Zn₄AuHf (11-20) surface (space group P6/mmm), 6.4 Å film | HISS | calculated electronic band gap 0.00 eV
AgCuAl2Se4 (space group I-42m), (100) surface, 11.2 Å film | HISS+SOC | calculated electronic band gap 1.73 eV